First-principles data

Formula	System	Functional	Remark	Result
bilayer SnS₂ at 0° twist with the stacking sequence AbC AbC	registry given bottom first, anions in caps	r²SCAN+rVV10	-	spacing of the atomic planes bounding the van der Waals gap 3.055 Å; rigid-layer shear (C) mode frequency 19.2 cm^-1; wavenumber of the rigid-layer breathing mode 31.5 cm^-1
AbC AcB-stacked antiparallel bilayer HfS₂	under 8 GPa of vertical compressive stress, atomic planes lettered upward, capitals mark anions	rev-vdW-DF2	not checked against measurements; sensitive to the choice of valence shells	spacing of the atomic planes bounding the van der Waals gap 2.489 Å